{"compound": "Co4Pt3", "space_group": "I4/mmm", "method": "EAM (force field)", "shear modulus (VRH average) [GPa]": 61.63, "Young's modulus (Voigt–Reuss–Hill average) [GPa]": 168.2, "elastic stiffness constant C11 [GPa]": 325.6, "elastic stiffness constant C12 [GPa]": 163.7, "elastic stiffness constant C13 [GPa]": 189.4, "elastic stiffness constant C33 [GPa]": 202.1}
{"compound": "BaAuZnIn", "space_group": "R3m", "method": "PET-MAD-S 1.6 (machine-learned potential)", "shear modulus (VRH average) [GPa]": 21.15, "Young's modulus (Voigt–Reuss–Hill average) [GPa]": 55.44, "elastic stiffness constant C11 [GPa]": 88.80, "elastic stiffness constant C12 [GPa]": 43.04, "elastic stiffness constant C13 [GPa]": 30.11, "elastic stiffness constant C33 [GPa]": 64.83}
{"compound": "La2TeH4", "space_group": "R-3m", "method": "MACE-MPA-0 (machine-learned potential)", "shear modulus (VRH average) [GPa]": 39.16, "Young's modulus (Voigt–Reuss–Hill average) [GPa]": 96.39, "elastic stiffness constant C11 [GPa]": 134.5, "elastic stiffness constant C12 [GPa]": 35.76, "elastic stiffness constant C13 [GPa]": 18.75, "elastic stiffness constant C33 [GPa]": 123.9}
{"compound": "YScAu2Ge2", "space_group": "P3m1", "method": "PET-MAD-S 1.6 (machine-learned potential)", "shear modulus (VRH average) [GPa]": 44.04, "Young's modulus (Voigt–Reuss–Hill average) [GPa]": 115.0, "elastic stiffness constant C11 [GPa]": 169.8, "elastic stiffness constant C12 [GPa]": 99.81, "elastic stiffness constant C13 [GPa]": 61.02, "elastic stiffness constant C33 [GPa]": 128.2}
{"compound": "NaCdP", "space_group": "F-43m", "method": "DFT-r2SCAN", "shear modulus (VRH average) [GPa]": 30.80, "Young's modulus (Voigt–Reuss–Hill average) [GPa]": 76.94, "elastic stiffness constant C11 [GPa]": 97.74, "elastic stiffness constant C12 [GPa]": 27.71, "elastic stiffness constant C44 [GPa]": 28.28, "Poisson's ratio from the Hill-averaged bulk and shear moduli": 0.249}
{"compound": "KRbSn2S3", "space_group": "R-3m", "method": "MACE-MPA-0 (machine-learned potential)", "shear modulus (VRH average) [GPa]": 7.16, "Young's modulus (Voigt–Reuss–Hill average) [GPa]": 18.95, "elastic stiffness constant C11 [GPa]": 32.89, "elastic stiffness constant C12 [GPa]": 12.44, "elastic stiffness constant C13 [GPa]": 7.98, "elastic stiffness constant C33 [GPa]": 38.93}
{"compound": "ordered Mg0.5Zn0.5Se", "space_group": "P3m1", "method": "PET-OMat-S+D3(BJ) (machine-learned potential)", "shear modulus (VRH average) [GPa]": 18.84, "Young's modulus (Voigt–Reuss–Hill average) [GPa]": 50.73, "elastic stiffness constant C11 [GPa]": 82.91, "elastic stiffness constant C12 [GPa]": 44.32, "elastic stiffness constant C13 [GPa]": 35.65, "elastic stiffness constant C33 [GPa]": 97.83}
{"compound": "MnFe2Co", "space_group": "Pmm2", "method": "MEAM (force field)", "shear modulus (VRH average) [GPa]": 66.91, "Young's modulus (Voigt–Reuss–Hill average) [GPa]": 178.7, "Poisson's ratio from the Hill-averaged bulk and shear moduli": 0.335, "longitudinal wave velocity of the polycrystalline aggregate [km/s]": 5.785, "shear sound speed (polycrystalline) [km/s]": 2.881, "elastic-constant Debye temperature T_D [K]": 425.0}
{"compound": "SrMg2PtSi", "space_group": "I4mm", "method": "PET-OMat-S (machine-learned potential)", "shear modulus (VRH average) [GPa]": 25.84, "Young's modulus (Voigt–Reuss–Hill average) [GPa]": 67.33, "elastic stiffness constant C11 [GPa]": 90.37, "elastic stiffness constant C12 [GPa]": 27.90, "elastic stiffness constant C13 [GPa]": 45.65, "elastic stiffness constant C33 [GPa]": 98.53}
{"compound": "ordered K0.6Na0.4I", "space_group": "Immm", "method": "PET-OMAD-S (machine-learned potential)", "shear modulus (VRH average) [GPa]": 6.16, "Young's modulus (Voigt–Reuss–Hill average) [GPa]": 15.96, "Poisson's ratio from the Hill-averaged bulk and shear moduli": 0.296, "longitudinal wave velocity of the polycrystalline aggregate [km/s]": 2.499, "shear sound speed (polycrystalline) [km/s]": 1.344, "elastic-constant Debye temperature T_D [K]": 131.9}
{"compound": "Mn3V3Si2", "space_group": "Pn-3m", "method": "MACE-MPA-0 (machine-learned potential)", "shear modulus (VRH average) [GPa]": 36.54, "Young's modulus (Voigt–Reuss–Hill average) [GPa]": 102.5, "maximum phonon frequency at Γ (simulation cell) [cm-1]": 330.8, "Poisson's ratio from the Hill-averaged bulk and shear moduli": 0.402, "longitudinal wave velocity of the polycrystalline aggregate [km/s]": 5.811, "shear sound speed (polycrystalline) [km/s]": 2.349}
{"compound": "Y5PtZn4", "space_group": "P4/mmm", "method": "PET-OMat-S (machine-learned potential)", "shear modulus (VRH average) [GPa]": 34.00, "Young's modulus (Voigt–Reuss–Hill average) [GPa]": 86.66, "elastic stiffness constant C11 [GPa]": 103.5, "elastic stiffness constant C12 [GPa]": 47.70, "elastic stiffness constant C13 [GPa]": 44.34, "elastic stiffness constant C33 [GPa]": 97.21}